LDA run on wurtzite AlN with B on 4.17% of the cation sites, (0001) film at -3% biaxial strain, one quasi-random Al46B2N48 cell, uniform polarization reversal through the layered hexagonal structure (remark: the same calculation in r2SCAN+rVV10 missed its lab check; real films switch at far lower fields) finished: intrinsic coercive field from the path's steepest slope (forward) = 52.3 MV/cm, intrinsic coercive field from the path's steepest slope (backward) = 52.3 MV/cm
r2SCAN+rVV10 run on Co(0001) (clean surface), Cl atom (bonded to 3 Co of the surface; one of 2 alike) of the adsorbed product of the step MoCl4* → MoCl3* + Cl* (earlier: MoCl5 dissociates at its bond to Cl), at a coverage of 1.19/nm² (remark: the product may have lower forms) finished: shortest bond length Cl-Co (to the surface) = 2.33 Å, longest bond length Cl-Co (to the surface) = 2.35 Å, height above the adsorbate-free surface's top heavy atom = 1.9 Å
HSE06-D3(BJ)//r2SCAN+rVV10 run on amorphous HfO2 with 6.7 OH/nm², reaction O-H* + Hf(MeCp)2Me(OMe) → O-Hf(MeCp)2(OMe)* + CH4 (Hf(MeCp)2Me(OMe) = methoxo(methyl)bis(methylcyclopentadienyl)hafnium) at a full inhibitor layer of aniline (bound by aniline + OH* → C6H6N* + H2O; 4.2 per nm²), less one molecule per cell,, in-plane cell area 1.19 nm² (remark: not checked against measurements; a surface atom is drawn up, over an unknown barrier; an unconfirmed saddle; one patch of a glass that a learned potential made) finished: transition-state energy (relative to the separated reactants) = 1.58 eV, activation barrier (from the adsorbed state) = 2.57 eV, shift of the transition-state energy by the inhibitor (inhibited less uninhibited surface, each at its best site) = 2.24 eV
PBE0-D3(BJ)//ωB97X-D3(BJ) run on gas-phase ion-pair formation e⁻ + FeCpMe(CO) → FeMe(CO)⁺ + Cp⁻ + e⁻ (remark: not checked against measurements) finished: thermochemical threshold energy at 0 K = 8.51 eV
rev-vdW-DF2 run on bare GaAs(110), band of the Ga-Cl stretch of Cl bonded to Ga (one mode per cell) at the reacting site after the step HfCl4 → HfCl3* + Cl*, 1.4 nm² per periodic cell (remark: not checked against measurements; the product may have lower forms) finished: infrared intensity (per cell, field normal to the surface) = 4.4 km/mol
r2SCAN+rVV10 run on Si28B6P4O75 glass (a borophosphosilicate with Si, B and P in the atomic proportions 14:3:2), reaction P=O + HF → P(F)-OH of one molecule with one P=O bond, at one 1.45 Å bond picked as typical, with the attacked P bonded to O at 1.45, O at 1.57, O at 1.57 and O at 1.58 Å, and the double bond's O to P at 1.45 Å, the 1st of 2 such, in the product (remark: the glass is a bond-switching model) finished: distance from the attacked P to the double bond's O = 1.59 Å, distance from the attacked P to the molecule's F = 1.69 Å, distance from the molecule's F to the transferred H = 2.02 Å, distance from the double bond's O to the transferred H = 0.97 Å
r2SCAN with HSE06 band edges run on zinc-blende BP in F-43m, Ta on B's site, in the growth that favours it most, with chemical potentials relative to the elements of -1.48 eV for Ta and -0.39 eV for B (remark: not converged with the cell's size; not checked against measurements) finished: formation energy with Fermi level at valence band top (charge +2) = 5.50 eV, formation energy with Fermi level at valence band top (charge +1) = 6.17 eV, formation energy with Fermi level at valence band top (charge 0) = 6.88 eV, formation energy with Fermi level at valence band top (charge -1) = 9.19 eV, formation energy with Fermi level in mid gap = 6.88 eV
r2SCAN+rVV10 run on Cu(111) with an adatom, added Cu atom (originally bonded to 3 Cu) carrying 2 HCOO, 1.37 nm² cell (remark: a state may be metastable) finished: Bader charge of the Cu atom = 0.55 e, total Bader charge of the ligands = -1.35 e, outward displacement of the Cu atom = 0.02 Å, length of the Cu atom's shortest bond to the surface = 2.39 Å, number of the Cu atom's remaining bonds to the surface = 3
r2SCAN-D4/SMD//B3LYP-D4 with no outer waters run on aqueous 1:1 reaction of [Fe(H2O)6]³⁺ with the CO3²⁻ anion yielding [Fe(HCO3)(OH)(H2O)4]⁺ plus H2O, ligand, in any protonation state: carbonate (remark: the same calculation in ωB97M-V/SMD missed its lab check; the method's mean absolute error on like measurements is 8.8 log units) finished: log10 of the binding constant at 25 °C = 36.8
r2SCAN+rVV10 run on Si28B24N54C8H10 model of amorphous SiBCN with 8 at.% hydrogen, reaction B-C + H2 → B-H + H-C of one molecule with one B-C bond, at one 1.55 Å bond picked as typical, with the attacked B bonded to 2 N and 1 C, and the leaving C to 2 B and 2 Si at angles of 99°, 111° and 118° to the bond, at the transition state (remark: the glass is a bond-switching model; other bonds change too) finished: Bader charge of the attacked B = 2.15 e, Bader charge of the leaving C = -2.32 e, Bader charge of the molecule's attacking H = -0.47 e, Bader charge of the transferred H = 0.07 e
harmonic transition-state theory on r2SCAN+rVV10//rev-vdW-DF2 run on Ti(CH3CH(CH2)CH3)Br3* + H* → TiBr3* + CH3CH(CH3)CH3* on the Al-terminated Al3Ti(110) surface (remark: the same calculation in rev-vdW-DF2 missed its lab check on barriers; may include the slab's own magnetism; the program warned about an electronic state) finished: log10 of the backward rate constant in s⁻¹ (300 °C, per site at unit coverages) = 0.6
rev-vdW-DF2 run on surface reaction CH2CHCCH* + O* ⟶ CHCHCCH* + OH* on the Rh(211) slab finished: C-H distance in the transition state (breaking bond) = 1.46 Å, H-O distance in the transition state (forming bond) = 1.18 Å, magnitude of the transition state's imaginary frequency (rigid slab) = 1247 cm-1, net Bader charge on the adsorbate in the transition state = -1.10 e, zero-point correction to the forward barrier = -0.16 eV
RPBE//rev-vdW-DF2 run on MoO2Br2(a) + Si(a) → MoO2Br(a) + SiBr(a) on tetragonal MoSi2(112) (Si-terminated) (remark: this method puts whole depositions too far uphill; the surface itself rearranges) finished: reaction energy (each species adsorbed separately) = -0.76 eV
r2SCAN run on missing O atom near the interface of amorphous Al2O3 with amorphous InGaZnO4, 0.7 Å into the amorphous InGaZnO4 from interface 2, total charge +2, reaction: H in the O vacancy + H on a nearby anion → the vacancy + H2 (remark: one path at one site in one model; may include a change elsewhere in the stack; not checked against measurements) finished: forward barrier = 1.04 eV, reverse barrier = 0.22 eV, reaction energy (final less initial state) = 0.82 eV
r2SCAN (VASP) run on Al in Fm-3m, As on Al's site at the coherent twin boundary on (111) (remark: this method missed its lab check) finished: change in the fault energy per 1% of sites (estimated for a dilute random solution) = -4.1 mJ/m²
r2SCAN+rVV10 with PBEsol's Born charges and ε∞ run on coherent rutile TiO2/HfO2 multilayer with periodic (100) stacking, 1 and 3 cation planes in turn, stress-free, space group P2, the ideal rutile cell's axes, single domain at 0 K and fixed strain (remark: this method missed its lab check; undoped rutile TiO2 comes out much too soft) finished: mean static permittivity = 27.6, static permittivity normal to the layers = 27.9, static permittivity along a = 27.9, static permittivity along b = 28.8, static permittivity along c = 26.0
TASK on r2SCAN geometries run on cubic SiC (3C, F-43m) with 6.25% of the silicon atoms replaced by arsenic (3.0×10²¹ cm⁻³), neutral dopants on a regular lattice, r2SCAN cell of the dopant-free crystal, SOC off (remark: the same calculation in HSE06 missed its lab check) finished: Fermi level above the valence band edge = 2.937 eV, optical effective mass of the electrons = 0.396 m_e, unscreened plasma energy = 3.25 eV
r2SCAN+rVV10 run on monoclinic As2Se3, Cu_As center, Wyckoff position 4e, coordinated by 3 Se at 2.43 Å on average (remark: the spin is unsure) finished: unpaired electrons (charge +2) = 0.0, unpaired electrons (charge 0) = 0.0, unpaired electrons (charge -1) = 1, unpaired electrons (charge -2) = 0.0
ωB97M-V/SMD//B3LYP-D4 run on first transition state in the aqueous cleavage of the Si-Si bond of SiH2(SiH3)-SiH3 (a cluster model of silicon) by HO2⁻ (keeping its O-O bond), 3 further explicit waters, etchant at 1 mol/L, associative path; at this point: Si-O forms finished: Si-Si Wiberg bond order (bond to the leaving group) = 1, intrinsic atomic orbital charge on the central Si = 0.27 e, intrinsic atomic orbital charge on the leaving Si = 0.39 e, Si-O Wiberg bond order (forming bond) = 0.15
r2SCAN-D4/SMD//B3LYP-D4 with 12 explicit outer waters run on the aqueous equilibrium [CrCl4(H2O)2]⁻ + Cl⁻ ⇌ [CrCl5(H2O)]²⁻ + H2O (remark: the same calculation in ωB97M-V/SMD missed its lab check; the method's mean absolute error on like measurements is 1.9 log units) finished: log10 of the binding constant at 25 °C = -8.2
r2SCAN+rVV10 run on hydroxylated α-Al2O3(0001) with 15.3 bridging OH/nm², reaction O-SiMe3* + TiCl4 → O-TiCl3* + SiMe3Cl (inhibitor's displacement; following O-H* + SiMe3(NMe2) → O-SiMe3* + HNMe2; the grafted Si is bonded to one O of the surface), in-plane supercell area 1.37 nm² (remark: other bonds change too) finished: zero-point correction to the activation barrier (from the adsorbed state) = -0.02 eV, zero-point correction to the transition-state energy (relative to the separated reactants) = 0.00 eV, zero-point correction to the reaction energy (from the separated reactants to the separated products) = 0.00 eV
LDA run on SrZrO3 perovskite, (001)-oriented film under +2% biaxial strain, Pnma phase (remark: not checked against measurements) finished: strain energy relative to the stress-free cell = 51.5 meV per formula unit, mean in-plane stress (positive if tensile) = 6.2 GPa
HISS run on O vacancy in amorphous Ga–Zn–O with a cation ratio Ga:Zn of 1:1, 162-atom supercell, sample 1 (remark: a learned potential made the glass; not checked against measurements; the highest saddle's energy is only estimated) finished: long-range migration barrier from the deepest site (charge +2) = 2.07 eV
ωB97M-V//PBE0-D3(BJ) run on the gas-phase reaction Sc(Me-amd)3 → Sc(CH3NC(CH3)NCH2)(Me-amd)2 + H, Me-amd: N,N'-dimethylacetamidinate (remark: not checked against measurements) finished: reaction enthalpy at 298 K = 356.8 kJ/mol